Formula  Symmetry  System  Method  Remark  Result
La3InO6  Cmc21  lanthanum-on-indium antisite defect  r2SCAN with HSE06 band edges  further charges may be stable  (0/2-) charge transition level below the CBM 0.55 eV
Ba2LaNbO6  C2/m  O vacancy, site 4i at 0.27 0 0.2  DD-RSH-CAM  further charges may be stable  (1+/0) charge transition level below the CBM 0.73 eV
orthorhombic BaTiO3  -  interstitial titanium  r2SCAN with HSE06 band edges  further charges may be stable; By its imaginary polar vibration the perfect crystal would distort at 0 K, and these numbers are for the undistorted form  (4+/3+) charge transition level below the CBM 1.24 eV; (3+/2+) charge transition level below the CBM 0.03 eV
Sr3Al3Ge2SbO14  P321  Mn on Sb's site  r2SCAN with HSE06 band edges  further charges may be stable  (1-/2-) charge transition level below the CBM 0.77 eV